We ran r2SCAN+rVV10 on P63/mmc La(0001) on Fm-3m TaN(100) and found that its work of separation is 2.47 J/m², its closest atomic contact across the interface is 2.47 angstrom and its ΔΦ (film relative to the substrate) is 0.339 eV.

We ran r2SCAN+rVV10 on Co(0001) [P63/mmc] deposited on IrSi(101) [Pnma] and found that its work of separation is 4.16 J/m², its closest atomic contact across the interface is 2.18 angstrom and its ΔΦ (film relative to the substrate) is -0.239 eV.

When GaAs(110) [F-43m] deposited on InP(100) [F-43m], coincidence cell 2 is calculated with r2SCAN+rVV10, the work of separation is 0.803 J/m², the closest atomic contact across the interface is 2.34 angstrom and the interfacial dipole shift is 1.01 eV.

When I4/m Hf5Te4(100) on Fm-3m Cu(110), fit 3 is calculated with r2SCAN+rVV10, the work of separation is 1.33 J/m², the closest atomic contact across the interface is 2.52 angstrom and the ΔΦ (film relative to the substrate) is -1.14 eV.

When K2S(110) [Fm-3m] deposited on PbS(110) [Fm-3m] is calculated with r2SCAN+rVV10, the work of separation is 0.557 J/m², the closest atomic contact across the interface is 2.82 angstrom and the interfacial dipole shift is -1.57 eV.

We ran r2SCAN+rVV10 on SnF4(001) [I4/mmm] deposited on CsPbBr3(010) [Pnma] and found that its work of separation is 0.269 J/m², its closest atomic contact across the interface is 3.28 angstrom and its interfacial dipole shift is 2.21 eV.

When Sr3BiN(110) [Pm-3m] deposited on CdS(110) [F-43m] is calculated with r2SCAN+rVV10, the work of separation is 1.24 J/m², the closest atomic contact across the interface is 2.22 angstrom and the interfacial dipole shift is -3.07 eV.

When Ni(100) [Fm-3m] deposited on BaWO4(001) [I41/a] is calculated with r2SCAN+rVV10 (remark: this method failed a lab check: work of separation), the work of separation is 1.05 J/m².